Simulation summary

Si(111) with a full layer of F, one on each top Si atom, etch step ClF3(g) → ClF (near the surface, with no covalent bond to it) + 2 F (together on the site's own Si), with the surface's Si-Si (the named bond) parted (the first reaction of ClF3 near the Si-Si back bond of (*Si)3SiF), periodic surface cell, 1.15 nm² in area
functional: transition-state theory on r2SCAN+rVV10
remark: this method missed its lab check on barriers; a structure isn't fully relaxed; another bond may react more easily
log10 of the gas-surface reaction rate per open site in s⁻¹ at 1 Torr and 25 °C, gas phase as the initial state: 2.8
log10 of the gas-surface reaction rate per open site in s⁻¹ at 1 Torr and 250 °C, gas phase as the initial state: 2.5
log10 of the gas-surface reaction rate per open site in s⁻¹ at 1 Torr and 600 °C, gas phase as the initial state: 2.5
log10 of the rate constant (s⁻¹) from the adsorbed state at 25 °C: 9.9
log10 of the rate constant (s⁻¹) from the adsorbed state at 250 °C: 11.3
log10 of the rate constant (s⁻¹) from the adsorbed state at 600 °C: 12.1